DFT results

Sn2Ag3Co3 [P-4m2, No. 115] by HSE → calculated Eg 0.00 eV
MoTa2Ti [P4/mmm, No. 123] by GGA-PBEsol → compression modulus 187 GPa
Sn4NbTa [I422, No. 97], under biaxial strain of +4.5% in the (110) plane by r²SCAN → N(E) within ~0.2 eV of EF 0.588 states/eV per atom, strain energy Es 55.95 meV atom⁻¹, mean in-plane normal stress in the tension-positive convention 7.714 GPa
SbTlF6 [R-3] by r²SCAN → electron effective mass m* 1.01 m_e
CI3F3Ge [C2/m, No. 12] by r2SCAN+D3(BJ) → electron effective mass m* 1.11 m_e
CdSbSe2Cl [C2/m] by HSE → calculated Eg (direct) 1.859 eV, Hill shear modulus 14.11 GPa, E_Hill 35.10 GPa, Poisson's ratio (Voigt–Reuss–Hill average) 0.244, isotropic aggregate VP 2.843 km/s, polycrystalline shear wave velocity 1.655 km/s
Eu2SiN2O2 [P-3m1, No. 164] by GGA-PBEsol → crystal density 5.946 g cm⁻³, mean nearest-neighbour distance 1.986 angstrom, lattice constant a 3.763 angstrom, length of lattice vector c 8.930 angstrom, ⟨d⟩ from the Si site to its 2 NNs 1.609 angstrom
Ag2Ba3Sb4 [C2/m, No. 12], applied [001]–[010] shear of +1.5% by HSE → strain energy Es 0.335 meV atom⁻¹, shear stress 0.204 GPa
W5Ta [P4/mmm], +1% biaxial strain in the (001) plane by EAM (force field) → strain energy Es 4.853 meV atom⁻¹, mean in-plane normal stress in the tension-positive convention 4.783 GPa
Ag3RhLa4 [Pmm2, No. 25], under biaxial strain of -2.25% in the (100) plane by r²SCAN → strain perpendicular to the (100) plane 3.133 %
CoPd2Ni4 [R3m] by r²SCAN (remark: doubtful: it includes the strain energy of another functional's geometry) → enthalpy of formation 0.08 eV/atom
Ni4Pd4Fe [I4/mmm, No. 139] by AM05 → calculated Eg 0.00 eV
BiAuLi2 [Cmcm, No. 63] by WC → calculated Eg 0.00 eV
PbSe3 [P21/m, No. 11] by r2SCAN+rVV10 → enthalpy of formation -0.25 eV/atom
HoIr3Cu2 [P6/mmm], on the lattice of HoCo3Cu2 by HSE → calculated Eg 0.00 eV
LiRbH2Br2Cl2 [C2, No. 5], C2 site ordering, fraction of unlike pairs = 67% by GGA-PBEsol → average volume per atom 24.8 A^3/atom